Computed values

We ran mBEEF on rhombohedral V2Mn3CoSi2 (R3m) and found that its density of states within about 0.4 eV of the Fermi level is 0.212 states/eV per atom.
When a neutral Ca interstitial in SrCa3Au4 (P4/mmm) (32-atom cell) is calculated with HSE06, the density of states within about 0.4 eV of the Fermi level is 0.535 states/eV per atom.